Calculated properties

crystal & symmetry & functional & result \\
\hline
orthorhombic Tb$_2$Ni$_6$CdAl$_8$Si & Cmmm & DFT (r2SCAN) & density ρ 6.26 g/cm³; density of states at the Fermi level 0.328 per eV per atom \\
tetragonal TmOBr & P4/nmm & r²SCAN+D4 & density ρ 7.41 g/cm³; energy above the lowest-energy combination of other phases -84 meV/atom \\
ScZr3Pd4Pt8 & I4/mmm & DFT (r2SCAN) & density ρ 14.86 g/cm³; energy above the lowest-energy combination of other phases -23 meV/atom; density of states at the Fermi level 0.13 per eV per atom \\
monoclinic CdZn$_2$I$_6$ & Pc & r²SCAN+rVV10 & density ρ 4.37 g/cm³; energy above the lowest-energy combination of other phases 30 meV/atom; cohesive energy (E$_{coh}$) 2.15 eV/atom \\
HgNi3O2(TeO3)2 & R-3m & r²SCAN+U & density ρ 6.75 g/cm³; energy above the lowest-energy combination of other phases 52 meV/atom \\
hexagonal BaSr$_2$SbN & P6$_3$/mmc & DFT (r2SCAN) & density ρ 5.03 g/cm³; energy above the lowest-energy combination of other phases 5 meV/atom; cohesive energy (E$_{coh}$) 3.70 eV/atom \\
trigonal Ge$_4$SbTe$_4$ & P3m1 & r²SCAN+rVV10 & density ρ 6.17 g/cm³; energy above the lowest-energy combination of other phases 38 meV/atom; cohesive energy (E$_{coh}$) 3.27 eV/atom \\
orthorhombic HgZn$_2$Al$_2$ & Immm & r²SCAN+rVV10 & density ρ 7.70 g/cm³; energy above the lowest-energy combination of other phases 104 meV/atom; cohesive energy (E$_{coh}$) 2.22 eV/atom; density of states at the Fermi level 0.30 per eV per atom \\